First-principles data

## GaAu2Te3 (Cc)
r2SCAN results
density of electronic states g(E) within roughly 0.4 eV on either side of the Fermi level: 0.378 states/eV per atom

## RhCo2Nb3 (Cm), at 12 GPa
LDA (VWN) results
density of electronic states g(E) within roughly 0.4 eV on either side of the Fermi level: 1.029 states/eV per atom

## CuNi2RuFe2 (C2), spins up-up-down
BEEF-vdW results
density of electronic states g(E) within roughly 0.4 eV on either side of the Fermi level: 1.134 states/eV per atom
degree of spin polarisation around EF: -1.91 %
largest local spin magnetic moment μ_spin: 2.397 μ_B
energy referenced to the calculation started from parallel spins: 54.77 meV per Fe atom

## CrZrSi4C6 (Pmm2)
LDA results
density of electronic states g(E) within roughly 0.4 eV on either side of the Fermi level: 0.257 states/eV per atom
degree of spin polarisation around EF: 12.93 %
largest local spin magnetic moment μ_spin: 0.937 μ_B

## Ta6V2HfC6 (Immm), -2.4% biaxial strain in the (010) plane
PBEsol results
remark: doubtful: the average over energy may be far from the value at the Fermi level itself, and can even change the other way
density of electronic states g(E) within roughly 0.4 eV on either side of the Fermi level: 0.451 states/eV per atom

## Ni3CoCaO8 (R-3m)
HSE06 results
density of electronic states g(E) within roughly 0.4 eV on either side of the Fermi level: 0.200 states/eV per atom
degree of spin polarisation around EF: 100 %
largest local spin magnetic moment μ_spin: 0.450 μ_B

## Sr2NiO3Br (P4/nmm), on the lattice of Sr2NiO3Cl
r2SCAN results
density of electronic states g(E) within roughly 0.4 eV on either side of the Fermi level: 0.246 states/eV per atom
degree of spin polarisation around EF: 61.04 %
G_Hill: 50.89 GPa
VRH Young's modulus: 128.6 GPa
elastic constant C11: 179.6 GPa
elastic constant C12: 80.49 GPa

## Ta2CoAl3 (P63/mmc)
r2SCAN results
density of electronic states g(E) within roughly 0.4 eV on either side of the Fermi level: 0.659 states/eV per atom

## C6H12AgN2O8 (P-1), +1.2% biaxial strain in the (001) plane
rVV10 results
density of electronic states g(E) within roughly 0.4 eV on either side of the Fermi level: 0.097 states/eV per atom
strain energy per atom: 0.244 meV atom⁻¹
mean in-plane stress σ∥ (positive = tensile): 0.368 GPa

## ScSe2 (Pmmn)
PBEsol results
density of electronic states g(E) within roughly 0.4 eV on either side of the Fermi level: 0.190 states/eV per atom

## Ga2Al5As4Bi3 (R3m), on the lattice of Ga2Al5P4Bi3
optB88-vdW results
density of electronic states g(E) within roughly 0.4 eV on either side of the Fermi level: 0.064 states/eV per atom

## Ga3Al9N2 (P-3m1)
PBEsol results
density of electronic states g(E) within roughly 0.4 eV on either side of the Fermi level: 0.341 states/eV per atom

## C10H6Br2AgI4N2 (P-1)
LDA results
density of electronic states g(E) within roughly 0.4 eV on either side of the Fermi level: 0.115 states/eV per atom

## Ba6Cu5O15 (R32)
TASK results
density of electronic states g(E) within roughly 0.4 eV on either side of the Fermi level: 0.468 states/eV per atom
degree of spin polarisation around EF: 60.07 %
largest local spin magnetic moment μ_spin: 0.775 μ_B

## NiPtCu12 (P-1)
HSE06 results
density of electronic states g(E) within roughly 0.4 eV on either side of the Fermi level: 0.270 states/eV per atom

## NiAg2Cu2Ir2 (P1), P1 order with 46% unlike pairs
HSE12s results
density of electronic states g(E) within roughly 0.4 eV on either side of the Fermi level: 0.427 states/eV per atom

## PtY2 (Pnma)
OFR2 results
density of electronic states g(E) within roughly 0.4 eV on either side of the Fermi level: 0.944 states/eV per atom

## Co7RuTa4 (P2/m), -1.2% biaxial strain in the (001) plane
PBEsol results
density of electronic states g(E) within roughly 0.4 eV on either side of the Fermi level: 1.377 states/eV per atom
degree of spin polarisation around EF: -5.50 %
largest local spin magnetic moment μ_spin: 0.257 μ_B
mean in-plane stress σ∥ (positive = tensile): -5.245 GPa

## Al5Cu6Ta (Cmmm), +1.6% biaxial strain in the (001) plane
optB86b-vdW results
density of electronic states g(E) within roughly 0.4 eV on either side of the Fermi level: 0.407 states/eV per atom

## Zr3Si5C6Ge2 (P3m1)
HSE06 results
density of electronic states g(E) within roughly 0.4 eV on either side of the Fermi level: 0.159 states/eV per atom

## C3H6N10Te3 (P1), at 2 GPa
r2SCAN+D3(BJ) results
density of electronic states g(E) within roughly 0.4 eV on either side of the Fermi level: 0.130 states/eV per atom

## Cu2Ir4TiZr (P4/mmm), at 4 GPa
vdW-DF2 results
density of electronic states g(E) within roughly 0.4 eV on either side of the Fermi level: 0.728 states/eV per atom

## TaIrSi (Pnma)
rev-vdW-DF2 results
density of electronic states g(E) within roughly 0.4 eV on either side of the Fermi level: 0.309 states/eV per atom

## Ni4Pt3 (Immm), no spin
PBEsol results
density of electronic states g(E) within roughly 0.4 eV on either side of the Fermi level: 1.886 states/eV per atom
total energy minus that of the run with ferromagnetic starting moments: 29.99 meV per Ni atom